According to PBE, ordered InP0.4As0.4Sb0.2 (space group #44) (-1.5% equibiaxial strain in (001)) has an energy relative to the unstrained cell of 3.048 meV/atom and a mean in-plane stress, positive in tension of -1.110 GPa.